Relaxed structures from a DFT study of interstitial O near the interface of amorphous HfO2 on amorphous Al2O3

They can include metastable forms and reference structures, such as a clean host or a free molecule. Learned potentials proposed many of the starting structures, and made any amorphous part.

A periodic cell (Al52Hf40O159, charge +1, net moment 1 μB), relaxed in HSE06:
251
Lattice="11 0 0 0 11 0 0 0 23.3476" pbc="T T T"
Al 3.263 7.247 0.023
O 0.761 4.571 0.181
Hf 10.992 6.551 0.33
Hf 4.715 2.281 0.433
O 9.726 3.063 0.53
Hf 1.302 9.734 0.455
O 2.533 0.339 0.571
O 3.697 5.549 0.552
O 7.041 7.26 0.607
Hf 8.226 1.809 0.779
Hf 4.532 10.026 1.006
O 1.677 7.744 1.137
Hf 8.013 8.941 1.081
O 9.934 8.142 1.189
O 4.383 7.87 1.366
O 8.578 10.962 1.515
O 7.457 5.016 1.606
O 1.07 2.028 1.742
Hf 5.335 5.859 1.845
O 5.056 3.78 1.931
O 6.298 9.824 1.872
O 10.17 5.624 2.021
O 4.494 1.158 2.055
Hf 0.073 3.787 2.183
O 0.744 10.018 2.373
O 7.134 1.796 2.645
O 3.309 9.957 2.601
Hf 2.407 0.831 2.802
O 1.624 4.47 3.087
Hf 2.874 8.005 3.083
Hf 10.607 8.468 3.145
O 8.429 9.057 3.193
Hf 8.428 5.288 3.334
O 3.884 6.288 3.329
Hf 7.41 10.915 3.384
O 6.585 6.477 3.519
Hf 5.353 2.66 3.641
O 9.553 3.517 3.568
O 1.118 7.307 3.671
O 3.536 1.876 4.171
O 9.415 6.993 4.178
O 7.095 3.983 4.349
O 8.992 0.582 4.515
O 1.321 0.884 4.5
O 4.553 4.242 4.609
Hf 2.656 5.118 4.618
Hf 7.469 7.947 4.748
O 6.376 9.767 4.763
O 3.255 8.54 4.955
O 10.742 9.197 5.016
Hf 8.405 2.527 5.054
O 6.474 1.578 5.172
Hf 10.793 0.136 5.503
O 1.916 3.509 5.597
Hf 5.756 5.559 5.637
O 7.773 6.044 5.756
O 5.771 7.584 5.888
O 1.357 6.074 6.006
Hf 4.676 9.295 6.026
O 4.2 0.277 6.119
Hf 2.653 1.641 6.126
Hf 10.526 7.205 6.069
O 10.312 2.106 6.206
O 10.081 5.109 6.151
O 8.577 8.604 6.252
O 3.838 5.829 6.479
O 1.441 0.029 6.867
O 8.121 3.185 6.92
O 4.358 2.834 7.021
Hf 0.641 4.132 7.02
Hf 5.675 1.258 7.2
O 0.911 8.223 7.301
O 9.925 10.641 7.424
Hf 8.445 5.122 7.497
O 7.741 0.827 7.552
O 6.29 5.05 7.553
Hf 2.561 6.957 7.565
Hf 7.951 9.839 7.611
O 5.898 10.119 7.713
O 3.699 8.691 7.834
O 1.622 2.439 7.859
O 9.602 6.935 7.867
Hf 9.445 1.804 8.09
O 10.081 3.814 8.432
O 1.495 5.379 8.394
Hf 0.683 9.95 8.372
Hf 4.865 4.072 8.603
O 3.905 0.801 8.723
O 6 2.413 8.928
O 3.99 6.03 9.307
O 0.018 0.803 9.392
O 8.451 9.245 9.397
Hf 4.316 9.906 9.409
Hf 2.216 1.668 9.643
O 8.401 5.488 9.56
O 3.189 3.567 9.691
O 2.151 10.35 9.779
Hf 9.444 7.308 9.872
O 1.964 7.419 9.876
O 8.907 2.174 10.011
O 5.858 8.45 10.02
O 0.059 8.626 9.956
Hf 2.13 5.223 10.291
O 0.821 3.717 10.54
Hf 9.601 4.044 10.531
O 5.842 10.938 10.483
O 5.593 4.045 10.785
Hf 5.567 1.907 10.855
Hf 4.705 7.074 10.902
O 10.593 6.008 10.986
O 3.639 8.8 11.135
Hf 7.288 9.614 11.089
Hf 10.192 0.876 11.315
O 3.694 1.548 11.271
Hf 1.528 8.96 11.442
O 8.436 7.878 11.517
O 1.281 1.429 11.621
O 8.249 0.293 11.77
O 3.187 6.038 11.926
O 8.267 4.39 12.046
O 6.247 6.457 12.042
O 10.191 2.727 12.138
Al 6.548 4.694 12.074
O 10.962 10.123 12.115
Al 0.899 3.164 12.24
O 6.44 2.093 12.677
Al 2.739 1.21 12.754
Al 10.777 6.256 12.758
O 1.111 7.463 12.837
Al 7.556 7.313 12.996
O 6.863 9.071 12.998
O 0.729 4.789 13.059
O 2.134 10.418 13.186
Al 8.101 1.328 13.328
O 2.255 2.897 13.38
O 9.11 6.287 13.539
Al 2.747 6.606 13.609
O 4.233 0.627 13.653
O 9.817 0.736 13.669
O 6.597 4.576 13.855
Al 0.319 10.669 13.883
Al 8.385 4.521 13.977
O 3.553 8.191 13.966
Al 5.607 1.545 14.185
O 8.611 2.786 14.296
Al 3.581 10.002 14.272
O 4.384 5.868 14.423
O 6.998 0.464 14.496
Al 1.532 4.075 14.681
O 6.775 7.288 14.73
Al 6.831 9.701 14.663
O 0.865 1.179 14.875
Al 10.208 2.103 14.903
Al 4.904 7.525 15.002
Al 5.384 4.612 15.109
O 1.969 5.822 15.059
O 10.809 9.618 15.2
O 10.815 3.809 15.274
O 5.175 9.484 15.279
O 5.2 2.812 15.358
O 8.218 9.171 15.621
O 8.412 5.184 15.783
O 3.042 10.773 15.776
Al 8.193 7.298 15.909
Al 2.182 1.319 16.048
O 2.377 3.17 15.999
O 9.967 7.063 16.184
O 9.638 1.196 16.315
Al 10.212 5.155 16.407
Al 9.319 10.402 16.357
Al 0.044 8.435 16.489
O 4.324 7.341 16.661
Al 2.237 6.215 16.806
O 5.842 4.86 16.858
Al 4.346 10.3 16.996
Al 5.489 2.408 17.132
O 1.612 7.887 17.138
O 5.268 0.74 17.25
O 7.237 2.807 17.337
Al 7.629 4.596 17.302
O 0.697 5.444 17.312
O 7.325 7.16 17.474
Al 8.511 1.631 17.573
O 10.366 9.696 17.62
O 8.02 10.951 17.615
O 2.481 1.524 17.752
Al 2.544 3.363 17.79
Al 5.6 7.632 17.808
O 9.555 4.287 17.886
O 3.184 5.164 17.885
O 5.546 9.352 18.032
O 2.97 10.055 18.203
O 4.409 3.166 18.403
Al 4.904 4.975 18.443
Al 2.123 8.641 18.661
Al 6.919 10.209 18.729
O 1.15 3.501 18.936
Al 0.111 4.972 18.979
O 7.576 5.063 19.034
O 9.131 2.017 19.146
O 5.322 6.584 19.17
Al 7.953 6.907 19.232
Al 10.714 10.358 19.239
Al 2.718 0.5 19.257
O 9.691 6.726 19.255
O 7.702 8.814 19.511
O 0.897 0.59 19.602
Al 8.788 3.797 19.578
O 0.643 8.905 19.616
O 1.113 6.198 19.885
O 3.039 7.935 19.954
O 6.743 0.406 20.107
Al 1.028 2.287 20.204
Al 10.917 7.431 20.188
O 2.776 2.007 20.276
O 5.339 4.446 20.278
Al 3.97 3.244 20.431
O 9.493 10.752 20.41
O 10.218 4.257 20.526
O 3.809 10.658 20.534
Al 8.319 1.228 20.57
Al 2.646 6.344 20.784
O 7.842 3.003 20.88
Al 5.694 6.099 21
O 7.272 6.947 20.992
Al 3.992 8.903 21.143
O 2.971 4.586 21.152
Al 7.281 8.699 21.221
Al 5.32 0.29 21.257
O 5.066 2.258 21.452
O 5.687 9.363 21.492
Al 6.399 3.482 21.656
O 4.303 7.004 21.728
O 0.541 2.535 21.896
O 10.521 7.77 21.924
O 10.987 9.089 22.216
Al 9.716 10.553 22.168
O 8.597 0.972 22.329
Al 10.372 3.904 22.345
O 6.36 5.09 22.426
O 1.867 6.481 22.409
O 8.339 9.362 22.473
O 9.414 5.506 22.763
O 3.17 9.06 22.807
Al 2.501 4.631 22.919
O 0.161 0.233 23.038
O 5.224 0.383 23.039
Al 1.356 1.679 23.315
O 6.655 2.708 23.314
O 2.863 2.89 23.256
Al 7.742 5.736 23.337

A periodic cell (Al52Hf40O159, charge -1, net moment 1 μB), relaxed in HSE06:
251
Lattice="11 0 0 0 11 0 0 0 23.3476" pbc="T T T"
Al 7.699 5.698 0.019
Al 3.251 7.283 0.028
O 0.745 4.634 0.154
Hf 10.941 6.64 0.196
Hf 4.714 2.28 0.43
Hf 1.319 9.791 0.447
O 2.568 0.415 0.546
O 9.778 3.012 0.563
O 3.678 5.589 0.56
O 7.009 7.25 0.595
Hf 8.251 1.792 0.781
Hf 4.535 10.046 1.01
O 1.66 7.775 1.138
Hf 7.992 8.933 1.088
O 9.868 8.11 1.21
O 4.376 7.89 1.378
O 8.554 10.951 1.529
O 7.388 5.013 1.637
O 1.135 2.112 1.775
O 5.027 3.784 1.921
Hf 5.313 5.881 1.863
O 6.279 9.816 1.909
O 10.111 5.641 2.014
O 4.525 1.158 2.061
Hf 0.069 3.863 2.179
O 0.688 10.027 2.372
O 3.249 9.98 2.546
O 7.155 1.815 2.651
Hf 2.425 0.882 2.802
O 1.607 4.54 3.117
Hf 2.853 8.025 3.064
Hf 10.604 8.462 3.126
O 8.427 9.068 3.207
Hf 8.428 5.307 3.329
O 3.874 6.316 3.34
Hf 7.405 10.927 3.395
O 6.58 6.509 3.526
Hf 5.372 2.693 3.641
O 9.558 3.539 3.569
O 1.12 7.318 3.713
O 3.556 1.905 4.17
O 9.415 7.002 4.192
O 7.093 3.989 4.348
O 9.002 0.59 4.505
O 1.34 0.9 4.496
O 4.556 4.275 4.608
Hf 2.655 5.161 4.646
Hf 7.482 7.957 4.759
O 6.405 9.786 4.806
O 3.283 8.622 4.898
Hf 8.421 2.535 5.039
O 10.745 9.197 5.015
O 6.481 1.582 5.155
Hf 10.81 0.138 5.488
O 1.937 3.527 5.602
Hf 5.747 5.58 5.657
O 7.77 6.052 5.755
O 5.787 7.604 5.911
Hf 4.675 9.302 6.04
O 4.204 0.286 6.105
Hf 2.662 1.652 6.133
O 10.09 5.108 6.129
O 1.363 6.077 6.054
Hf 10.563 7.208 6.057
O 10.32 2.108 6.19
O 8.592 8.594 6.269
O 3.839 5.893 6.486
O 1.436 0.038 6.856
O 8.139 3.192 6.905
O 4.371 2.835 7.012
Hf 0.654 4.147 7.022
Hf 5.685 1.262 7.18
O 0.947 8.226 7.319
O 9.918 10.65 7.41
O 7.751 0.842 7.507
O 6.306 5.017 7.534
Hf 8.46 5.128 7.479
Hf 7.939 9.855 7.583
Hf 2.57 6.965 7.679
O 5.897 10.149 7.714
O 3.716 8.708 7.846
O 1.618 2.443 7.852
O 9.642 6.924 7.857
Hf 9.448 1.813 8.075
O 10.09 3.821 8.424
O 1.521 5.343 8.416
Hf 0.656 9.949 8.368
Hf 4.907 4.044 8.628
O 3.876 0.813 8.696
O 6.019 2.362 8.933
O 4.132 5.901 9.311
O 0.01 0.82 9.379
O 8.401 9.24 9.369
Hf 4.289 9.946 9.425
O 8.399 5.491 9.533
Hf 2.212 1.668 9.632
O 3.212 3.514 9.697
O 2.131 10.344 9.751
O 2.261 7.31 9.947
Hf 9.45 7.333 9.855
O 0.013 8.68 9.921
O 8.898 2.184 9.991
O 5.792 8.464 10.018
Hf 2.209 5.224 10.3
O 5.851 10.947 10.45
Hf 9.597 4.059 10.516
O 0.812 3.774 10.558
O 5.621 3.988 10.784
Hf 5.569 1.896 10.873
Hf 4.53 7.153 10.87
O 10.54 6.039 11.002
Hf 7.252 9.596 11.065
O 3.643 8.97 11.24
Hf 10.19 0.855 11.299
O 3.695 1.493 11.274
Hf 1.529 8.896 11.362
O 8.386 7.864 11.487
O 1.272 1.439 11.604
O 8.246 0.273 11.753
O 8.239 4.417 12.024
Al 6.517 4.76 12.037
O 3.228 5.942 12.015
O 6.147 6.5 12.009
O 10.169 2.713 12.115
O 10.974 10.11 12.101
Al 0.873 3.172 12.231
O 6.438 2.047 12.693
Al 2.722 1.195 12.75
Al 10.756 6.259 12.762
O 1.119 7.438 12.825
Al 7.496 7.315 12.965
O 6.854 9.08 12.995
O 0.661 4.77 13.089
O 2.115 10.433 13.209
Al 8.095 1.308 13.315
O 2.229 2.892 13.371
O 9.073 6.302 13.537
Al 2.747 6.587 13.633
O 4.214 0.633 13.684
O 9.811 0.722 13.663
O 6.575 4.595 13.822
Al 8.361 4.519 13.94
Al 0.32 10.648 13.868
O 3.533 8.18 13.997
Al 5.609 1.522 14.204
O 8.603 2.784 14.274
Al 3.555 9.996 14.27
O 7.009 0.448 14.512
O 4.373 5.871 14.493
Al 1.51 4.051 14.68
O 6.756 7.296 14.726
Al 6.83 9.685 14.665
O 0.849 1.165 14.886
Al 10.195 2.086 14.896
Al 4.893 7.533 15.026
Al 5.394 4.613 15.111
O 1.947 5.798 15.062
O 10.8 9.608 15.201
O 10.804 3.777 15.292
O 5.172 9.485 15.283
O 5.218 2.818 15.351
O 8.216 9.158 15.628
O 8.393 5.174 15.769
O 3.017 10.734 15.79
Al 8.19 7.277 15.889
Al 2.173 1.291 16.049
O 2.372 3.146 15.993
O 9.965 7.046 16.163
O 9.618 1.187 16.309
Al 10.192 5.127 16.397
Al 9.318 10.392 16.358
Al 0.033 8.423 16.492
O 4.338 7.386 16.691
Al 2.198 6.19 16.805
O 5.854 4.854 16.86
Al 4.349 10.269 16.992
Al 5.481 2.398 17.122
O 1.603 7.869 17.134
O 5.236 0.737 17.192
Al 7.637 4.568 17.304
O 0.673 5.417 17.302
O 7.226 2.783 17.351
O 7.338 7.158 17.476
Al 8.516 1.622 17.586
O 10.373 9.696 17.625
O 8.026 10.941 17.625
O 2.465 1.508 17.756
Al 2.537 3.346 17.785
Al 5.62 7.636 17.829
O 9.525 4.235 17.854
O 3.179 5.152 17.857
O 5.577 9.361 18.059
O 2.975 10.038 18.213
O 4.4 3.158 18.382
Al 4.895 4.966 18.428
Al 2.118 8.621 18.663
Al 6.968 10.178 18.762
O 1.14 3.502 18.931
Al 0.102 4.993 18.981
O 7.59 5.05 19.034
O 9.75 6.671 19.149
O 9.15 1.997 19.157
O 5.308 6.568 19.165
Al 8.007 6.879 19.219
Al 2.728 0.491 19.262
Al 10.729 10.336 19.262
O 7.78 8.794 19.521
O 0.912 0.577 19.619
Al 8.795 3.779 19.58
O 0.639 8.874 19.615
O 1.153 6.208 19.843
O 3.064 7.951 19.95
O 6.775 0.402 20.108
Al 1.033 2.288 20.203
Al 10.904 7.396 20.203
O 2.783 2.015 20.266
O 5.344 4.43 20.258
O 9.526 10.743 20.442
Al 3.968 3.253 20.451
O 10.214 4.271 20.518
O 3.838 10.667 20.532
Al 8.355 1.204 20.594
Al 2.658 6.369 20.774
O 7.852 2.983 20.883
Al 5.696 6.09 20.986
O 7.28 6.923 20.961
Al 4.024 8.905 21.141
O 2.982 4.613 21.153
Al 7.335 8.668 21.234
Al 5.355 0.278 21.256
O 5.73 9.354 21.447
O 5.07 2.255 21.457
Al 6.411 3.468 21.661
O 4.32 7.016 21.724
O 10.265 7.394 21.815
O 0.559 2.572 21.887
Al 9.799 10.524 22.212
O 8.622 0.952 22.343
O 0.095 9.194 22.311
Al 10.359 3.903 22.36
O 6.329 5.077 22.417
O 1.874 6.539 22.384
O 8.347 9.367 22.497
O 9.327 5.365 22.825
O 3.216 9.089 22.808
Al 2.49 4.674 22.919
O 5.265 0.374 23.035
O 0.144 0.361 23.152
O 2.878 2.943 23.247
Al 1.357 1.739 23.342
O 6.667 2.702 23.322

A periodic cell (Al52Hf40O158), relaxed in r2SCAN:
250
Lattice="11 0 0 0 11 0 0 0 23.3476" pbc="T T T"
Al 0.919 1.732 0.03
O 0.859 4.393 0.132
Al 7.978 5.389 0.076
Hf 0.12 6.473 0.203
Hf 1.325 9.351 0.439
Hf 4.68 2.138 0.5
O 10.248 2.626 0.527
Hf 5.049 9.411 0.465
O 3.674 5.298 0.628
Hf 8.292 1.938 0.894
O 1.821 7.461 1.125
O 10.359 8.341 1.14
Hf 8.141 8.755 1.06
O 8.14 4.109 1.332
O 8.2 6.684 1.273
O 4.367 7.609 1.405
O 3.128 9.987 1.474
O 8.646 10.982 1.506
O 1.35 1.675 1.794
O 5.211 3.666 1.902
O 6.372 9.752 1.906
O 10.506 5.607 2.043
O 4.449 1.191 2.205
Hf 0.293 3.72 2.213
Hf 4.872 5.619 2.338
O 1.065 9.665 2.545
O 7.136 1.74 2.691
Hf 2.832 8.283 2.871
Hf 2.606 0.556 3.002
O 1.89 4.428 3.006
Hf 8.505 5.234 2.981
Hf 10.647 8.227 3.195
O 8.531 8.954 3.162
O 6.591 6.359 3.291
Hf 7.524 10.859 3.293
O 9.754 3.506 3.542
Hf 5.349 2.617 3.669
O 3.756 6.666 3.663
O 1.31 7.21 3.775
O 7.265 4.032 4.197
O 9.389 6.849 4.198
O 3.423 9.686 4.199
O 3.538 1.944 4.275
O 4.586 4.492 4.268
O 8.994 0.626 4.532
O 1.305 0.932 4.528
Hf 2.394 5.433 4.646
Hf 7.385 7.878 4.646
O 6.452 9.832 4.764
Hf 8.444 2.614 5.032
O 10.753 9.163 4.979
O 6.438 1.749 5.255
Hf 10.779 0.135 5.495
O 5.496 7.655 5.546
O 1.847 3.67 5.6
Hf 5.547 5.644 5.723
O 7.518 6.211 5.903
Hf 4.646 9.506 5.857
O 1.135 6.151 6.117
O 8.507 8.627 6.129
O 4.149 0.422 6.167
Hf 2.579 1.773 6.159
O 10.291 2.164 6.238
O 9.895 5.152 6.216
Hf 10.325 7.25 6.158
O 3.641 5.967 6.436
O 1.386 0.089 6.893
O 8.028 3.219 6.921
O 4.321 2.973 7.016
Hf 0.52 4.184 7.036
Hf 5.653 1.374 7.199
O 0.786 8.266 7.365
O 9.847 10.651 7.375
Hf 8.276 5.153 7.545
Hf 7.877 9.855 7.534
O 7.676 0.843 7.591
O 6.13 5.092 7.595
O 3.602 8.781 7.638
O 5.829 10.144 7.572
Hf 2.409 7.039 7.737
O 1.555 2.523 7.875
O 9.408 7.017 7.908
Hf 9.362 1.841 8.104
O 1.405 5.37 8.438
Hf 0.571 10.013 8.396
O 9.979 3.844 8.46
O 3.823 0.862 8.681
Hf 4.803 4.08 8.731
O 5.967 2.422 8.968
O 4.032 5.965 9.318
Hf 4.219 9.951 9.323
O 10.919 0.855 9.38
O 8.317 9.29 9.35
Hf 2.173 1.711 9.633
O 8.306 5.512 9.592
O 2.089 10.38 9.739
O 3.092 3.589 9.751
O 2.135 7.388 9.893
Hf 9.383 7.384 9.903
O 5.734 8.478 9.939
O 8.796 2.207 10.024
O 10.92 8.752 9.958
Hf 2.066 5.298 10.335
O 5.781 10.96 10.368
Hf 9.53 4.073 10.537
O 0.709 3.801 10.56
O 5.549 4.014 10.834
Hf 5.588 1.9 10.907
Hf 4.515 7.177 10.876
O 10.528 6.087 10.998
Hf 7.173 9.636 11.048
O 3.61 8.992 11.194
Hf 10.125 0.867 11.312
O 3.694 1.552 11.253
Hf 1.486 8.947 11.37
O 8.326 7.92 11.505
O 1.244 1.463 11.581
O 8.172 0.295 11.77
O 3.17 6.012 12.006
O 6.114 6.534 12.024
O 10.118 2.71 12.137
O 8.206 4.444 12.061
Al 6.479 4.786 12.071
O 10.934 10.147 12.118
Al 0.824 3.185 12.224
Al 2.712 1.231 12.718
O 6.433 2.102 12.728
Al 10.726 6.303 12.77
O 1.091 7.489 12.831
Al 7.457 7.36 12.993
O 6.775 9.12 12.996
O 0.623 4.799 13.074
O 2.103 10.462 13.178
O 2.205 2.923 13.344
Al 8.076 1.351 13.351
O 9.049 6.353 13.54
Al 2.734 6.64 13.639
O 4.212 0.666 13.653
O 9.774 0.738 13.689
O 6.557 4.642 13.856
Al 0.301 10.682 13.877
Al 8.344 4.559 13.976
O 3.536 8.219 14.002
Al 5.587 1.561 14.228
Al 3.547 10.029 14.244
O 8.592 2.823 14.317
O 6.989 0.49 14.542
O 4.351 5.91 14.519
Al 1.503 4.089 14.655
Al 6.822 9.727 14.672
O 6.748 7.325 14.755
O 0.837 1.201 14.875
Al 10.181 2.112 14.929
O 1.923 5.838 15.049
Al 5.382 4.656 15.144
Al 4.893 7.569 15.057
O 10.812 9.634 15.21
O 10.815 3.805 15.313
O 5.172 9.512 15.306
O 5.205 2.859 15.376
O 8.215 9.189 15.619
O 8.406 5.214 15.786
O 3.028 10.77 15.759
Al 8.193 7.312 15.922
Al 2.199 1.331 15.995
O 2.397 3.198 15.951
O 9.975 7.069 16.178
O 9.607 1.186 16.336
Al 10.225 5.172 16.408
Al 9.316 10.389 16.387
Al 0.06 8.432 16.477
O 4.375 7.414 16.736
Al 2.24 6.217 16.791
O 5.894 4.909 16.878
Al 4.394 10.272 16.962
Al 5.517 2.41 17.124
O 1.636 7.893 17.098
O 5.269 0.751 17.166
Al 7.675 4.618 17.333
O 0.704 5.491 17.322
O 7.252 2.819 17.357
O 7.406 7.232 17.548
Al 8.493 1.608 17.612
O 10.355 9.64 17.639
O 2.545 1.542 17.684
Al 2.582 3.375 17.739
O 8.047 10.915 17.709
O 3.227 5.171 17.846
O 9.572 4.332 17.887
Al 5.663 7.659 17.893
O 5.598 9.389 18.108
O 3.01 10.021 18.152
O 4.457 3.184 18.401
Al 4.949 4.995 18.44
Al 2.166 8.606 18.626
O 1.189 3.527 18.863
Al 6.99 10.164 18.877
Al 0.17 5.03 18.995
O 7.644 5.099 19.068
Al 2.725 0.482 19.158
O 9.125 2.04 19.166
O 5.379 6.549 19.215
Al 10.741 10.328 19.232
Al 8.05 6.962 19.346
O 0.905 0.6 19.434
O 9.791 6.838 19.483
Al 8.834 3.823 19.597
O 7.689 8.805 19.738
O 0.756 8.951 19.656
O 1.19 6.217 19.907
O 3.134 7.837 19.86
Al 1.069 2.26 20.073
O 6.78 0.433 20.181
O 2.81 1.977 20.169
Al 4.051 3.163 20.349
O 5.443 4.373 20.327
Al 0.078 7.512 20.429
O 10.319 4.238 20.463
O 3.749 10.658 20.477
O 9.588 10.794 20.457
Al 8.366 1.262 20.627
Al 2.756 6.231 20.747
O 7.944 3.047 20.974
Al 3.922 8.919 21.005
O 3.027 4.443 21.088
Al 5.81 5.993 21.062
O 7.347 6.859 21.058
Al 5.256 0.317 21.232
O 5.09 2.179 21.404
Al 7.238 8.579 21.516
O 5.589 9.407 21.453
O 0.503 2.384 21.736
Al 6.426 3.397 21.712
O 4.351 6.798 21.732
O 0.156 8.011 22.144
Al 10.506 3.813 22.237
Al 9.73 10.634 22.212
O 8.696 1.042 22.394
O 1.961 6.222 22.381
O 6.5 4.999 22.53
O 8.64 9.284 22.476
O 3.107 8.812 22.624
O 9.598 5.324 22.683
Al 2.561 4.411 22.859
O 5 0.273 23.037
O 0.353 10.97 22.993
O 2.817 2.63 23.211
O 6.624 2.453 23.282
Al 3.33 6.977 23.327
O 6.587 8.197 23.253
